First-principles data

Compound; Symmetry; System; Method; Remark; Result
Ru2Mo4NbTi; No. 166; (10-10) surface plane, 3.8 Å film; DFT (r2SCAN); -; work function φ 3.91 eV
Ga2MoTi3; No. 65; -; TM; doubtful: it includes the strain energy of another functional's geometry; formation energy per atom -0.51 eV atom⁻¹
BaSrTa2O7; Immm; -; DFT (r2SCAN); -; "calculated largest gap near E_F 2.744 eV; calculated HOMO-LUMO gap 2.744 eV"
AuPd3Fe2; No. 123; (110) surface plane, 7.7 Å film; DFT (r2SCAN); -; net magnetic moment μ 1.25 μB per atom
ordered AlP0.4As0.6; No. 5; -; r2SCAN+D4; -; formation energy per atom -0.66 eV atom⁻¹
Sc7Cl12; No. 148; substitutional Zr on the Sc site (6-fold site), 1 in 14; SCAN; -; near-Fermi-level density of states (DOS, window half-width ≈ 0.4 eV) 0.670 states/eV per atom
CaTi2WO8; C2/m; -; DFT-PBEsol; doubtful; electron effective mass m* 1.35 m0
K2AlH5; P4/mmm; -; hybrid DFT (HSE06); -; "calculated largest gap near E_F 3.280 eV; calculated HOMO-LUMO gap 3.280 eV"
MgHg2Zn3Te6; P3m1; In substituting for Hg (site 2 of 2), 1 in 8; hybrid DFT (HSE06); doubtful: it includes the strain energy of another functional's geometry; energy of substitution 0.64 eV
GaRhYCa; No. 38; -; BEEF-vdW; doubtful: it includes the strain energy of another functional's geometry; formation energy per atom -0.61 eV atom⁻¹
TiSi2O6; Cc; -; DFT-PBEsol; -; cell volume per atom 15.8 A^3/atom
Al3B2P4As; No. 8; substitutional Ge on the Al site (next to 1 As and 3 P), 1 in 21; hybrid DFT (HSE06); doubtful: the cell isn't fully relaxed; energy of substitution 2.12 eV
Co2RhNiAgAl5; Amm2; -; DFT (r2SCAN); -; formation energy per atom -0.55 eV atom⁻¹
La4Sn3PbO4; I4mm; -; rev-vdW-DF2; doubtful; near-Fermi-level density of states (DOS, window half-width ≈ 0.4 eV) 0.273 states/eV per atom
TiZr5N6; No. 164; neutral N-site vacancy (site 2 of 3), 36-atom cell, from the pure elements; DFT-PBEsol; -; defect formation enthalpy ΔH_f 2.98 eV
Ni4La2MgSb3; No. 115; neutral Mg on the Sb site (5-fold site), 30-atom cell; DFT (r2SCAN); -; near-Fermi-level density of states (DOS, window half-width ≈ 0.4 eV) 0.588 states/eV per atom